Calculated properties

pristine MgO(100), ordered monolayer of the carboxylic acid C5H10O2 (R-COOH → RCOO* + H*, R = butyl, H* on a surface anion), 3.25 molecules per nm², 2 per cell by optB88-vdW on rev-vdW-DF2 geometries (remark: this kind of calculation missed its lab check; such changes were mostly too negative) → Φ_coated − Φ_uncoated (step in E_vac at zero band bending) 0.46 eV
bare Ir(111), ordered monolayer of the thiol C6HF5S (R-SH → RS* + ½ H2, R = pentafluorophenyl), 3.14 molecules per nm², 2 per cell by r2SCAN+rVV10 on rev-vdW-DF2 geometries (remark: this kind of calculation missed its lab check; such changes were mostly too negative; a ring has leant over, and binds through its carbons) → ΔΦ -0.43 eV
bare β-Mo2N(001), ordered monolayer of the thiol C18H38S (R-SH → RS* + ½ H2, R = octadecyl), 3.69 molecules per nm², 2 per cell by rev-vdW-DF2 (remark: this kind of calculation missed its lab check; r2SCAN+rVV10's magnetism here may be an artefact; such changes were mostly too negative) → ΔΦ -0.97 eV
bare RuO2(110), ordered monolayer of the phosphonic acid C4H11O3P (R-PO(OH)2 → RPO3H* + H*, R = butyl, H* on a surface anion), 3.4 molecules per nm², 2 per cell by rev-vdW-DF2 (remark: this kind of calculation missed its lab check; r2SCAN+rVV10's magnetism here may be an artefact; such changes were mostly too negative; a proton has passed between the heads, so the equation gives their average form; without spin, though the layer may be magnetic) → ΔΦ -0.63 eV
(111) face of bare gold, ordered monolayer of the thiol C6H5F9S (R-SH → RS* + ½ H2, R = 1H,1H,2H,2H-perfluorohexyl), 2.29 molecules per nm², 1 per cell by BEEF-vdW on rev-vdW-DF2 geometries (remark: this kind of calculation missed its lab check; without the metal adatoms that real thiolates bind; such changes were mostly too negative; without the herringbone reconstruction) → ΔΦ -0.10 eV
bare Pt(111), ordered monolayer of the carboxylic acid C12H22O2 (R-COOH → RCOO* + ½ H2, R = undec-10-enyl), 5 molecules per nm², 1 per cell by optB88-vdW on rev-vdW-DF2 geometries (remark: this kind of calculation missed its lab check; such changes were mostly too negative; noisy by about 0.05 eV) → ΔΦ -1.74 eV
(110) face of bare niobium, ordered monolayer of the thiol C4H10S (R-SH → RS* + ½ H2, R = butyl), 4.34 molecules per nm², 1 per cell by optB88-vdW on rev-vdW-DF2 geometries (remark: this kind of calculation missed its lab check; such changes were mostly too negative; noisy by about 0.05 eV) → ΔΦ -2.09 eV
(111) face of bare rhodium, ordered monolayer of the amine C8H19N (R-NH2 → RNH2*, R = octyl), 5.36 molecules per nm², 1 per cell by BEEF-vdW on rev-vdW-DF2 geometries (remark: this kind of calculation missed its lab check; such changes were mostly too negative) → ΔΦ -3.30 eV
bare GaN(10-10), ordered monolayer of the carboxylic acid C19H38O2 (R-COOH → RCOO* + H*, R = octadecyl, H* on a surface anion), 4.06 molecules per nm², 2 per cell by optB88-vdW on rev-vdW-DF2 geometries (remark: this kind of calculation missed its lab check; such changes were mostly too negative) → Φ_coated − Φ_uncoated (step in E_vac at zero band bending) -1.01 eV
(111) face of bare aluminum, ordered monolayer of the phosphonic acid C12H11O3P (R-PO(OH)2 → RPO3H* + ½ H2, R = biphenyl-4-yl), 3.63 molecules per nm², 1 per cell by rev-vdW-DF2 (remark: this kind of calculation missed its lab check; such changes were mostly too negative; a thicker slab binds a little more weakly) → ΔΦ -1.68 eV
bare rutile GeO2(110), ordered monolayer of C6H6O (R-OH → RO* + H*, R = phenyl, H* on a surface anion), 2.8 molecules per nm², 1 per cell by rev-vdW-DF2 (remark: this kind of calculation missed its lab check; sensitive to the slab's thickness; such changes were mostly too negative) → Φ_coated − Φ_uncoated (step in E_vac at zero band bending) -1.16 eV
pristine AlN(10-10), ordered monolayer of the carboxylic acid C13H10O2 (R-COOH → RCOO* + H*, R = biphenyl-4-yl, H* on a surface anion), 4.32 molecules per nm², 2 per cell by optB88-vdW on rev-vdW-DF2 geometries (remark: this kind of calculation missed its lab check; such changes were mostly too negative) → Φ_coated − Φ_uncoated (step in E_vac at zero band bending) -1.41 eV
adsorbate-free wurtzite-structure ZnO(10-10), ordered monolayer of the thiol C6H5F9S (R-SH → RS* + H*, R = 1H,1H,2H,2H-perfluorohexyl, H* on a surface anion), 1.99 molecules per nm², 1 per cell by BEEF-vdW on rev-vdW-DF2 geometries (remark: this kind of calculation missed its lab check; such changes were mostly too negative) → Φ_coated − Φ_uncoated (step in E_vac at zero band bending) -0.05 eV
bare tetragonal SrTiO3(001), TiO2-ended, ordered monolayer of the phosphonic acid C18H39O3P (R-PO(OH)2 → RPO3H* + H*, R = octadecyl, H* on a surface anion), 3.3 molecules per nm², 1 per cell by r2SCAN+rVV10 on rev-vdW-DF2 geometries (remark: this kind of calculation missed its lab check; such changes were mostly too negative) → Φ_coated − Φ_uncoated (step in E_vac at zero band bending) -0.82 eV
clean rutile SnO₂(110) slab, ordered monolayer of the phosphonic acid C6H6F9O3P (R-PO(OH)2 → RPO3H* + H*, R = 1H,1H,2H,2H-perfluorohexyl, H* on a surface anion), 2.33 molecules per nm², 1 per cell by BEEF-vdW on rev-vdW-DF2 geometries (remark: this kind of calculation missed its lab check; sensitive to the slab's thickness; such changes were mostly too negative; protons moved, so the layer isn't quite the equation's product) → Φ_coated − Φ_uncoated (step in E_vac at zero band bending) 0.05 eV
(111) face of bare nickel, ordered monolayer of the phosphonic acid C6H7O3P (R-PO(OH)2 → RPO3* + H2, R = phenyl), 4.81 molecules per nm², 2 per cell by BEEF-vdW on rev-vdW-DF2 geometries (remark: this kind of calculation missed its lab check; such changes were mostly too negative) → ΔΦ -1.13 eV